Calculated properties

At the PBEsol on r2SCAN geometries level, Re impurity in Os (osmium) (P63/mmc) (remark: the same calculation in r2SCAN missed its lab check on differences between solutes) shows an equilibrium activation enthalpy of vacancy-assisted diffusion, with its most stable site as the zero of energy of 6.78 eV.